crystal  symmetry  case  theory  specific surface energy [J/m^2]
Pd8Cu3  C2/m  (100) surface, 8.3 Å film  r²SCAN  1.83
MgNi3  P63/mmc  (10-10) facet, thickness t = 8.9 Å  GGA-PBEsol  1.60